First-principles data

melt-quenched amorphous Hf$_{0.58}$Si$_{0.29}$Ti$_{0.13}$O$_2$ / r2SCAN+rVV10 (remark: a learned potential made the glass) / density 6.53 g cm⁻³